Si on the Ti site in beta-Ba2TiO4 (substitution level 1/4) was studied in M06-2X, where its calculated largest spacing between adjacent energy levels near the Fermi level equals 8.404 eV and its calculated HOMO-LUMO energy gap ΔE_HL equals 8.404 eV.